Computed values

compound, symmetry, system, theory, theoretical electronic band gap [eV], observed
TlRbSn2O3, R-3m, with the lattice vectors of CsRbSn2O3, HSE06, 1.3, -
C2H12B2N2, P2_1/c, under an applied pressure of 4 GPa, TASK, 8.0, -
C15 LaOs2, Fd-3m, -, HSE06, 0.0, "band gap 0 eV (C15, a metal, no gap)"
CH3N3O2Se, P-1, -, HSE06+D3, 5.1, -
Zn2InSb2, I4/mmm, (110) plane strained biaxially by -2.4%, PBEsol, 0.0, -
Cu2SiS2Te, Imm2, with the lattice vectors of Cu2GeS2Te, evGW@r²SCAN, 1.2, -
YNiMn, Pmma, -, WC, 0.0, -
Ru3Ni, Pmm2, (001) plane strained biaxially by -1.5%, rev-vdW-DF2, 0.0, -